Computed values

With GLLB-SC, we obtain for MgZnO2 in P3m1, #156 (remark: doubtful) a hole effective mass (harmonic mean over directions) of 1.025 m0.
Calculations on InGaZnO4 in R3m, #160 with AM05 (remark: doubtful) yield a hole effective mass (harmonic mean over directions) of 1.047 m0.
With r2SCAN+D3(BJ), we obtain for Ga4As3P in Cm, #8 (biaxially strained by -1% in the (001) plane) a hole effective mass (harmonic mean over directions) of 0.204 m0, a strain energy of 2.080 meV per atom and an average in-plane stress (σxx + σyy)/2 (tensile > 0) of -1.560 GPa.
Calculations on MgCd2ZnSe4 in I-4, #82 (biaxially strained by +2.4% in the (001) plane) with WC yield a hole effective mass (harmonic mean over directions) of 0.244 m0.
With r²SCAN, we obtain for Ba3Ti2ZrO9 in Cmmm, #65 (biaxially strained by -2.4% in the (001) plane) (remark: doubtful) a hole effective mass (harmonic mean over directions) of 1.230 m0.
Calculations on Ga2AlP3 in P3m1 with GGA-PBE yield a hole effective mass (harmonic mean over directions) of 0.238 m0.
Calculations on a nanosheet of SnCdSe2 with SCAN yield a hole effective mass (harmonic mean over directions) of 0.658 m0.
With r2SCAN+rVV10, we obtain for Sn3SSe5 in P3m1 a hole effective mass (harmonic mean over directions) of 0.586 m0.